Simulation summary

Formula	System	Theory	Remark	Log10 of the vapor pressure in Pa (25 °C)	Log10 of the vapor pressure in Pa (100 °C)	Log10 of the vapor pressure in Pa (150 °C)	Log10 of the vapor pressure in Pa (200 °C)	Sublimation temperature at a vapor pressure of 1 Torr [K]
solid Ga(C3H9Sb)Cl3 (C3H9Sb has SMILES [CH3][Sb]([CH3])[CH3])	molecular solid, space group: Pnma, formula units per primitive cell: 4	r2SCAN+rVV10//rev-vdW-DF2	the same calculation in rev-vdW-DF2 missed its lab check on differences between like compounds; melting and decomposition are ignored; a very soft mode may overstate the entropy and pressure	-4.4	-0.2	1.8	3.4	433
Cu(acac)2 in the solid state	molecular crystal in the P21/c structure, primitive cell of 2 formula units	rev-vdW-DF2	this method missed its lab check on differences between like compounds; melting and decomposition are ignored; this method overstates metal-organics' vapor pressures, on average over tenfold; a very soft mode may overstate the entropy and pressure; this functional's sublimation energies depend on the pseudopotentials	-4.4	0.0	2.0	3.6	426